We ran the Bethe-Salpeter equation (on r2SCAN's bands, from G0W0's gap) on B2P2O7F2 (space group R-3) (gap: G0W0) and found that its computed photon energy of the first bright exciton (counted from G0W0's gap) is 10.06 eV.

We ran r2SCAN+rVV10 on orthorhombic V2O5 (space group Pnma) and found that its density is 3.49 g/cm³, its energy above competing phases is 26 meV/atom and its cohesive energy is 5.93 eV/atom. When V2O5 (Pmmn) is measured, the cohesive energy is 5.56 eV per atom. When V2O5 (shcherbinaite, Pmmn) is measured, the density is 3.36 g/cm³ (synthetic).

When trigonal Ti2NbTe6 (space group P-31m) is calculated with rev-vdW-DF2, the volume is 26.4 Å³ per atom.

When perovskite CaHfS3 (carriers: holes) is calculated with HSE06 with spin-orbit coupling where it matters, at 300 K, the density-of-states mass of the holes in HSE06 is 0.51 mₑ.